Calculations on a defect pair of As replacing N and Cd replacing Ga (AsN–CdGa) in wurtzite GaN in #186 (charge 0, spin 1/2, about Cs symmetry, nucleus: Ga with 3 N at 1.92 to 1.94 Å and 1 As at 2.28 Å, 2.28 Å from the atom with the most spin) with r2SCAN on HSE06 geometries yield a ⁶⁹Ga quadrupole coupling constant of 16.1 MHz and an atomic spin population (Voronoi partitioning) of 0.006 electrons.